Calculated properties

Within r²SCAN+rVV10, orthorhombic ordered HgTe₀.₂₅Se₀.₇₅ [Pmn2₁] is found to have a volume of 30.4 Å³ per atom.